First-principles data

monoclinic CsGaSe2 (C2/c) was studied in GGA-PBEsol, where its volume per atom equals 33.3 Å³ per atom.

Within HSE, an aluminum-on-platinum substitution in trigonal Pt2In3 (P-3m1) (1 out of 12) is found to have an electronic density of states near the Fermi level (within about 0.4 eV) of 0.202 states/eV per atom.